{"compound": "alpha-tin(II) oxide", "space_group": "P4/nmm", "system": "palladium on the tin site, 1 in every 16 substituted", "method": "PBEsol+DMFT", "maximum long-time d-shell magnetic moment in the paramagnetic phase [μ_B]": 0.034, "maximum short-time (τ = 0) d-shell moment [μ_B]": 0.809}
{"compound": "tetragonal CoGa₂Hf₂Ir₂Ni", "space_group": "P4̄m2", "method": "PBEsol+DMFT", "maximum long-time d-shell magnetic moment in the paramagnetic phase [μ_B]": 0.736, "maximum short-time (τ = 0) d-shell moment [μ_B]": 1.531, "quasiparticle mass renormalisation": 1.846}
{"compound": "Sr2MnSi2O7", "space_group": "P-421m", "system": "neutral Si-on-Mn antisite, 48-atom cell", "method": "PBEsol+DMFT", "maximum long-time d-shell magnetic moment in the paramagnetic phase [μ_B]": 4.846, "maximum short-time (τ = 0) d-shell moment [μ_B]": 4.862}
{"compound": "Mn2Ga3", "space_group": "P4/m", "system": "(110) surface, 8.5 Å film", "method": "PBEsol+DMFT", "maximum long-time d-shell magnetic moment in the paramagnetic phase [μ_B]": 3.758, "maximum short-time (τ = 0) d-shell moment [μ_B]": 3.850}
{"compound": "triclinic As₂Ba₂MnO₈", "space_group": "P1̄", "method": "PBEsol+DMFT", "maximum long-time d-shell magnetic moment in the paramagnetic phase [μ_B]": 4.847, "maximum short-time (τ = 0) d-shell moment [μ_B]": 4.862}
{"compound": "(001)-oriented cubic BaNiSb surface", "space_group": "P2₁3", "system": "3.4 Å thick film", "method": "PBEsol+DMFT", "maximum long-time d-shell magnetic moment in the paramagnetic phase [μ_B]": 0.803, "maximum short-time (τ = 0) d-shell moment [μ_B]": 1.003}
{"compound": "GdPd2In", "space_group": "Fm-3m", "system": "Y substituting for Gd, 1 in 8", "method": "PBEsol+DMFT", "maximum long-time d-shell magnetic moment in the paramagnetic phase [μ_B]": 0.012, "maximum short-time (τ = 0) d-shell moment [μ_B]": 0.733}
{"compound": "hexagonal P₃V₅", "space_group": "P6₃/mcm", "system": "neutral carbon interstitial, 32-atom supercell", "method": "PBEsol+DMFT", "maximum long-time d-shell magnetic moment in the paramagnetic phase [μ_B]": 0.302, "maximum short-time (τ = 0) d-shell moment [μ_B]": 1.903}
{"compound": "Fe2Ni5", "space_group": "C2/c", "method": "PBEsol+DMFT", "maximum long-time d-shell magnetic moment in the paramagnetic phase [μ_B]": 2.384, "maximum short-time (τ = 0) d-shell moment [μ_B]": 2.671}
{"compound": "tetragonal Co₂Ga₄Mn", "space_group": "P4/mmm", "system": "neutral cobalt-site vacancy (12-fold site), 28-atom supercell", "method": "PBEsol+DMFT", "maximum long-time d-shell magnetic moment in the paramagnetic phase [μ_B]": 1.831, "maximum short-time (τ = 0) d-shell moment [μ_B]": 2.545}
{"compound": "Ni₄Zn", "system": "(110) surface slab, film thickness ~12 Å, {210}-oriented with respect to the parent cubic axes", "method": "PBEsol+DMFT", "maximum long-time d-shell magnetic moment in the paramagnetic phase [μ_B]": 0.543, "maximum short-time (τ = 0) d-shell moment [μ_B]": 1.004, "quasiparticle mass renormalisation": 2.302}
{"compound": "(0001)-oriented hexagonal AsFe₃ surface", "space_group": "P6₃/mmc", "system": "6.3 Å thick film", "method": "PBEsol+DMFT", "maximum long-time d-shell magnetic moment in the paramagnetic phase [μ_B]": 2.345, "maximum short-time (τ = 0) d-shell moment [μ_B]": 2.637}